Computed values

clean Rh(111), C atom (bonded to 2 H, O and C) of intact adsorbed EtOH, adsorbed at a surface density of 1.01 × 10¹⁴ per cm² | r2SCAN on r2SCAN+rVV10 geometries | Q_Bader of C (ground state) 0.45 e | final-state partial charge on C from Bader analysis, including the charge of the core hole -0.62 e | extra electrons in the adsorbate's Bader volumes with the core hole relative to the ground state (overestimate of charge transfer) 0.40
step in which adsorbed N(CH3)2 and adsorbed N2H4 react to give adsorbed HN(CH3)2 and adsorbed NH2NH on Hf/N-terminated HfN(100) | RPBE//rev-vdW-DF2 (remark: not checked against measurements; the program warned about an electronic state) | reaction energy for separately adsorbed reactants and products -0.22 eV